Calculated properties

monoclinic C$_{3}$H$_{6}$N$_{8}$O (P2$_{1}$/c)
functional: LDA
theoretical minimum direct energy gap: 3.150 eV

tetragonal BeCuSn$_{2}$As$_{4}$ (I$\bar{4}$)
functional: PET-MAD-S 1.6 (machine-learned potential)
bulk modulus: 65 GPa

rhombohedral Bi$_{2}$Sn$_{3}$Sb$_{6}$ (R3m), pressurized to 1 GPa
functional: r²SCAN
mean density of states in a window of roughly ±0.4 eV centred on E$_{F}$: 0.365 states/eV per atom

rhombohedral In$_{7}$GaP$_{5}$Sb$_{3}$ (R3m), cell parameters taken from In$_{7}$GaAs$_{5}$Sb$_{3}$
functional: r²SCAN
average distance from each atom to its closest neighbor: 2.620 Å
average distance from the P site to its 4 nearest neighbors: 2.642 Å

hexagonal Mn$_{3}$S$_{2}$Te (P6$_{3}$mc)
functional: PBEsol+DMFT
largest paramagnetic-state d-shell local moment at long times: 4.829 μ_B
max. d-shell μ$_{inst}$: 4.846 μ_B

orthorhombic Mn$_{3}$CuAl$_{4}$ (Pmmm)
functional: PBEsol
magnetization M: 0.6 Bohr magnetons per atom

monoclinic Hf$_{2}$S$_{3}$Te (C2/m), +1% [010] uniaxial strain
functional: HSE06+D3(BJ)
theoretical electronic band gap: 0.6 eV

tetragonal InGa$_{2}$Se$_{4}$ (P$\bar{4}$2m), biaxially strained by +1.2% in the (100) plane
functional: HSE06
mean density of states in a window of roughly ±0.2 eV centred on E$_{F}$: 0.271 states/eV per atom

orthorhombic TaNiGe (Pnma)
functional: PBEsol
heat of formation: -0.5 eV atom⁻¹

tetragonal CsNaBr$_{2}$ (P4/nmm), cell parameters taken from CsAgBr$_{2}$
functional: HSE06
remark: doubtful
reciprocal of the direction-averaged inverse hole effective mass: 1.175 m0

tetragonal Ba$_{2}$IrScO$_{6}$ (P4/mmm), P4/mmm ordered phase, 67% dissimilar pairs
functional: PBEsol
remark: doubtful
average volume per atom: 13 Å³ per atom

monoclinic La$_{4}$WAs$_{2}$Te (P2/m)
functional: HSE06
average volume per atom: 30 Å³ per atom

hexagonal MnP$_{2}$ (P6/mmm)
functional: r²SCAN+SOC
remark: not the ground state
mean density of states in a window of roughly ±0.4 eV centred on E$_{F}$: 0.678 states/eV per atom
maximum site-projected spin moment: 3.646 μ_B
highest atom-resolved orbital moment m$_{L}$ in absolute value: 0.008 μ_B

trigonal RbZnInCl$_{6}$ (P312)
functional: PBEsol
elastic tensor component C$_{33}$: 19.70 GPa
elastic tensor component C$_{44}$: 7.46 GPa
ν (Hill average): 0.321
polycrystalline longitudinal sound velocity: 3.147 km s⁻¹
aggregate shear-wave velocity V$_{S}$: 1.615 km s⁻¹
θ$_{D}$^el: 175.3 K

Sc2SbS (R-3m)
functional: HSE06
softest optical mode frequency at q = 0 (negative if unstable): 171.1 cm⁻¹

Cu2ZnGeSTe3 (Amm2), at 1.5 GPa
functional: r²SCAN
unit cell dimension a: 8.306 Å
lattice constant b: 8.195 Å
c-axis lattice parameter: 11.45 Å
mass density: 5.796 g/cm^3
average distance from each atom to its closest neighbor: 2.386 Å
shortest S–X distance (X in the first shell): 2.240 Å

Sc2TiIn (P4/mmm), on the lattice of Sc2ZrIn
functional: HSE06
θ$_{D}$^el: 315.7 K

monoclinic CrV$_{2}$Te$_{4}$ (Cm)
functional: BEEF-vdW
remark: doubtful: it includes the strain energy of another functional's geometry
heat of formation: -0.2 eV atom⁻¹

rhombohedral Sc$_{3}$Co$_{4}$Cu (R$\bar{3}$m)
functional: SevenNet-0 (machine-learned potential)
heat of formation: -0.3 eV atom⁻¹

AlGaS2Se (Cm)
functional: r²SCAN
average distance from the Al site to its 4 nearest neighbors: 2.302 Å

KTcCl6 (R-3m)
functional: PET-MAD-S 1.6 (machine-learned potential)
VRH shear modulus G: 5.99 GPa
Young's modulus (Voigt–Reuss–Hill average): 16.24 GPa
elastic tensor component C$_{11}$: 23.75 GPa
elastic tensor component C$_{12}$: 17.74 GPa
elastic tensor component C$_{13}$: 11.79 GPa
elastic tensor component C$_{33}$: 39.23 GPa

Nb$_{2}$S$_{3}$Te, two-dimensional structure, uniaxial strain of +0.8% parallel to the shortest primitive vector
functional: LDA
remark: doubtful
work function Φ: 5.9 eV

orthorhombic Ti$_{5}$In$_{3}$ (Cmmm)
functional: HSE06
bulk modulus: 110 GPa

tetragonal SrCuZnAs$_{2}$ (I$\bar{4}$m2)
functional: r²SCAN
mean density of states in a window of roughly ±0.2 eV centred on E$_{F}$: 0.364 states/eV per atom

monoclinic As$_{7}$PS$_{12}$ (Pm)
functional: rev-vdW-DF2
heat of formation: -0.2 eV atom⁻¹

orthorhombic Cs$_{2}$PtBi$_{2}$ (Cmcm)
functional: revTPSS
heat of formation: -0.3 eV atom⁻¹

orthorhombic MnFe$_{3}$N$_{4}$ (Pmm2)
functional: PBEsol
average volume per atom: 9 Å³ per atom

orthorhombic FePt$_{2}$Zn (Pmmm), all spins aligned parallel
functional: r²SCAN
theoretical electronic band gap: 0.0 eV

monoclinic Mg$_{2}$Zn$_{2}$Se$_{3}$Te (C2)
functional: PBEsol
average distance from the Mg site to its 4 nearest neighbors: 2.622 Å

Pb3CdS2Se2 (R3m), -0.75% biaxial strain in the (11-20) plane
functional: PET-OMAD-S (machine-learned potential)
average volume per atom: 25 Å³ per atom

monoclinic CaMgV$_{2}$O$_{7}$ (C2)
functional: PBEsol
reciprocal of the direction-averaged inverse hole effective mass: 3.962 m0
VRH shear modulus G: 30.12 GPa
Young's modulus (Voigt–Reuss–Hill average): 80.70 GPa
ν (Hill average): 0.340
polycrystalline longitudinal sound velocity: 6.236 km s⁻¹

CdZrO3 (Pnma), at 10 GPa
functional: PBEsol
theoretical electronic band gap: 2.8 eV